First-principles data

Formula	Theory	Result
Fm-3m CaF2(110) on R-3m RbLaO2(10-14), fit 3	r2SCAN+rVV10 with HSE06 band edges	hole barrier from CaF2 into RbLaO2 -3.27 eV; electron barrier from RbLaO2 into CaF2 1.48 eV
Pnnm CaBr2(100) on P63mc CdSe(10-10)	r2SCAN+rVV10 with HSE06 band edges	hole barrier from CaBr2 into CdSe -1.43 eV; electron barrier from CdSe into CaBr2 3.00 eV